Simulation summary

N2ScTi (Fd-3m, No. 227), element: H by DFT (r2SCAN) => average binding energy of interstitial H -0.82 eV, volumetric swelling on hydrogen uptake 36.2 %
Al7KMgNb8O48Sr15 (R3m, No. 160), element: H by DFT (r2SCAN) => average binding energy of interstitial H 1.58 eV, volumetric swelling on hydrogen uptake 0.3 %, number of H atoms inserted per formula unit 1
AlBeMnMo2Nb2Si (Fmmm, No. 69), element: H by DFT (r2SCAN) => average binding energy of interstitial H 0.07 eV, volumetric swelling on hydrogen uptake 1.6 %, number of H atoms inserted per formula unit 1
Ca7Al4Ge6 (Cmmm), element: H by DFT (r2SCAN) => average binding energy of interstitial H 0.60 eV, volumetric swelling on hydrogen uptake 0.4 %, number of H atoms inserted per formula unit 2
La8MoO32PdTa6 (P1, No. 1), element: H by r²SCANh => average binding energy of interstitial H 1.21 eV, volumetric swelling on hydrogen uptake 0.9 %, number of H atoms inserted per formula unit 1, calculated E_g (H-filled) 1.35 eV